Calculated properties

r2SCAN+rVV10 gives LaGaSb₂ in C222₁ a reflectance dip wavelength of 650 nm and a reflectance R(λ_dip) of 47 %.

r2SCAN+rVV10 gives Zr3NbTe8 in R-3m a reflectance dip wavelength of 520 nm and a reflectance R(λ_dip) of 25 %.

DFT-r2SCAN gives Ba₂Pd₅Sb in I4mm a reflectance dip wavelength of 420 nm and a reflectance R(λ_dip) of 37 %.

DFT-r2SCAN gives Ba2Zn2SnSi in P-6m2 a reflectance dip wavelength of 520 nm and a reflectance R(λ_dip) of 32 %.